Calculated properties

RbEuO$_2$ (space group R$\bar{3}$m) / HSE06 / largest single-site spin moment (m$_{max}$): 5.926 μB
cubic Laves phase NbCo$_2$ / r2SCAN / density of electronic states g(E) within roughly 0.4 eV on either side of the Fermi level: 1.434 states/eV per atom